According to DFT (LDA), a neutral Ni-on-Co antisite (Ni_{Co}) (site 2 of 2) in Co₄NiSi₁₀ (space group P-1) (cell size N_atoms = 30) has a density of states within about 0.4 eV of the Fermi level of 0.264 states/eV per atom.
At the LAK level, NaLi₅ (space group P-3m1) shows a density of states within about 0.4 eV of the Fermi level of 0.422 states/eV per atom.
At the DFT (r2SCAN) level, Ga substituting for Si (next to 3 Hf, 2 Si and 4 Zr) in ZrHfSi2 (space group P21/m) (1 in 16) shows a density of states within about 0.4 eV of the Fermi level of 0.277 states/eV per atom.
At the DFT (PBEsol) level, a neutral Ti vacancy in TiMo3Al2C2 (space group P3m1) (32-atom cell) shows a density of states within about 0.4 eV of the Fermi level of 0.502 states/eV per atom.
According to DFT (PBEsol), a neutral Pt vacancy (site 2 of 2) in Pt2Ni2GeSi3 (space group Pm) (32-atom cell) has a density of states within about 0.4 eV of the Fermi level of 0.282 states/eV per atom.
According to DFT (PBEsol), a neutral Ag vacancy (V_{Ag}) (site 1 of 2) in Ag₃In (space group Cmmm) (32-atom simulation cell, +0.5% equibiaxial strain parallel to (110)) has a density of states within about 0.4 eV of the Fermi level of 0.313 states/eV per atom.
At the optB88-vdW level, a neutral Se vacancy (V_{Se}) (next to 3 W) in NbWSe₄ (space group P-6m2) (cell size N_atoms = 24) (remark: doubtful) shows a density of states within about 0.4 eV of the Fermi level of 0.487 states/eV per atom.
At the LAK level, Sb at the Ge position (Sb_{Ge}) (next to 1 Ge and 3 Si) in Ge₃Si₃C₂ (space group P3m1) (1 of 12 replaced) shows a density of states within about 0.4 eV of the Fermi level of 0.133 states/eV per atom.
According to DFT (PBE), HfNbN₂ (space group P-6m2) has a density of states within about 0.4 eV of the Fermi level of 0.353 states/eV per atom.
According to DFT (PBEsol), a neutral Si vacancy (V_{Si}) (next to 3 As and 1 P) in Be₂Si₂As₃P (space group Pm) (cell size N_atoms = 32) has a density of states within about 0.4 eV of the Fermi level of 0.242 states/eV per atom.
According to LAK, Ti at the Mo position (Ti_{Mo}) in CrMoN₂ (space group P6₃/mmc) (Ti doping level: 25%) has a density of states within about 0.4 eV of the Fermi level of 0.647 states/eV per atom.
At the DFT (r2SCAN) level, a neutral Sb-on-Te antisite (Sb_{Te}) (next to 3 Ge and 3 Te) in hexagonal GeSb₂Te₄ (cell size N_atoms = 28) shows a density of states within about 0.4 eV of the Fermi level of 0.437 states/eV per atom.
According to DFT (PBE), NbWS₂Se₂ (space group P-6m2) (remark: doubtful) has a density of states within about 0.4 eV of the Fermi level of 0.411 states/eV per atom.
At the rVV10 level, Mo₃ReTe₈ (space group Pmm2) shows a density of states within about 0.4 eV of the Fermi level of 0.256 states/eV per atom.
According to DFT (PBEsol), Hf at the Ti position (Hf_{Ti}) in TiCoAgAl (space group P4mm) (doped at 1 in 8, biaxially strained by -3.6% in the (001) plane) has a density of states within about 0.4 eV of the Fermi level of 0.744 states/eV per atom, a net spin moment of the cell of 0.058 μB, a largest spin moment on one atom of 0.005 μB and a spin polarisation near the Fermi level of 0.53 %.
According to DFT (PBE), Pb at the Zr position (Pb_{Zr}) in HfZrN₂ (space group P-1) (1 of 8 replaced) has a density of states within about 0.4 eV of the Fermi level of 0.299 states/eV per atom.
At the PBEsol+D3(BJ) level, Bi substituting for Sn (next to 3 Se and 3 Te) in Sn2S2SeTe (space group P3m1) (under -0.75% of biaxial strain in the (0001) plane (on the ordered crystal's own axes), 25% Bi) shows a density of states within about 0.4 eV of the Fermi level of 0.310 states/eV per atom.
At the DFT (PBEsol) level, IrRu₃ (space group Imm2) shows a density of states within about 0.4 eV of the Fermi level of 0.821 states/eV per atom, a Drude plasma energy (mean over directions) of 8.290 eV, a resistivity times mean free path, ρλ (mean over directions) of 4.922 10⁻¹⁶ Ω m² and an energy of mixing from Ru and Ir in the P63/mmc structure of -62.08 meV/atom.
According to optB88-vdW, HfZrSe₂Te₂ (space group P-3m1) (remark: doubtful) has a density of states within about 0.4 eV of the Fermi level of 0.245 states/eV per atom.
According to LDA (VWN), MoCoAl₁₀ (space group R-3) has a density of states within about 0.4 eV of the Fermi level of 0.490 states/eV per atom.
At the DFT (r2SCAN) level, W at the Zr position (W_{Zr}) in rock-salt ZrN (space group Fm-3m) (1 of 16 replaced) (remark: doubtful) shows a density of states within about 0.4 eV of the Fermi level of 0.316 states/eV per atom.
According to DFT (PBEsol), NbSi3C4 (space group P3m1) has a density of states within about 0.4 eV of the Fermi level of 0.251 states/eV per atom.
According to DFT (r2SCAN), Ag3In4Sb (space group Pm) has a density of states within about 0.4 eV of the Fermi level of 0.347 states/eV per atom.
According to revPBE, P on a lattice site (P_{Sn}) (site 1 of 2) in Sn (space group P6₃/mmc) (P doping level: 12.5%) (remark: doubtful) has a density of states within about 0.4 eV of the Fermi level of 0.239 states/eV per atom.